Calculated properties

Formula, Symmetry, Case, Method, Remark, Result
the reaction C2H6* → C2H5* + H* on Al/Cu-terminated η2-CuAl(001) (axes b < c < a), -, -, optB88-vdW//rev-vdW-DF2, not checked against measurements, ΔE_rxn (species adsorbed separately) -0.16 eV
"Si(100)-(2×1), with one H on each dimer atom, after adding 5.1 HF per nm²", -, "one impact of a neutral 25 eV Ar atom, normal incidence, aimed 0.1 Å from the highest Si atom, on a line passing 1.17 Å from an H 1.0 Å above the top and 1.29 Å from an H 0.5 Å above the top, slab at 0 K", r²SCAN+rVV10 on r²SCAN geometries, "not checked against measurements; a longer run might end differently; one trajectory, not a mean", "net energy change of the relaxed slab plus any departed species at rest, relative to the pristine slab and the free projectile 2.49 eV"
Al at the coincidence interface of Ir(111) with TiN(001), -, "most stable site, one solute atom per 1.02 nm², matched at 16:11 surface cells, rotated by 4.3°, TiN strained by 3.6% and 0.3%", r²SCAN, "an idealized interface, with no sites tried inside the TiN", smallest Al-Ir spacing around the Al solute 2.63 Å; Bader charge of the Al solute 2.31 e; site volume of the Al solute from Voronoi tessellation 13.9 Å3
wurtzite ZnO, P6₃mc, "Si_Zn–Ag_Zn pair, charge +2, spin 1/2, about C1 symmetry, nucleus: O with 3 Zn at 1.93 to 2.02 Å and 1 Ag at 2.09 Å, 2.09 Å from the atom with the most spin", HSE06, -, oxygen-17 hyperfine interaction tensor eigenvalue closest to zero 3.52 MHz; intermediate-magnitude principal value of the ¹⁷O hyperfine tensor 3.94 MHz; ¹⁷O A-tensor eigenvalue of largest magnitude -56.9 MHz; core-polarization contribution to the ¹⁷O isotropic hyperfine coupling constant 17.1 MHz
the gas-phase ion-pair formation e⁻ + MgCp(NHtBu) → MgCp⁻ + NHtBu⁺ (rearranged) + e⁻, -, -, PBE0-D3(BJ)//ωB97X-D3(BJ), not checked against measurements, thermochemical onset at 0 K 7.15 eV
amorphous In-Ga-Zn oxide (In:Ga:Zn = 1:3:2), -, "O atom (neighbours Ga at 1.83 Å (which has 4 O), Ga at 1.83 Å (4 O), Zn at 1.92 Å (4 O)), defect-free, quenched sample 8, 1 eV broadening, energy scale calibrated to ZnO's measured peak", r²SCAN with half a core hole, not checked against measurements; a learned potential made the glass, "σ_peak (O K-edge absorption, 1st of 2 peaks) 1.64 Mb; X-ray absorption cross-section σ at the 2nd of 2 O K-edge peaks 0.46 Mb"
amorphous In-Zn-O with In:Zn = 1:5, -, "O atom (bonded to 1 In and 3 Zn; 2.80 Å from the defect) at an O vacancy holding one H (charge +1; as H on metal; the missing O was bonded to 2 In and 1 Zn; nearest metals Zn at 2.0 Å, In at 2.1 Å, In at 2.5 Å, Zn at 2.8 Å and Zn at 3.2 Å)", r²SCAN, "not checked against measurements; a learned potential made the glass; without the cell's charged background, about 0.2 eV higher per unit of positive charge; with the core hole its sign may differ", "initial-state oxygen 1s core-electron binding energy minus its mean value in the film without defects -0.36 eV; O 1s binding energy shift without final-state effects, relative to the same atom in the absence of the defect 0.28 eV"
monoclinic ZrO2, P21/c, "Ru on Zr's site, charge 0, spin 1, about C1 symmetry, nucleus: Ru with 6 O at 1.89 to 2.17 Å, part of the defect and with the most spin", DD-PBE0 on HSE06 geometries, "transition-metal guests' couplings missed their lab check; the orbital term is left out, and may be large", one third of the trace of the ¹⁰¹Ru hyperfine tensor 73.5 MHz; ¹⁰¹Ru anisotropic hyperfine constant b (A∥ = a + 2b) -19.9 MHz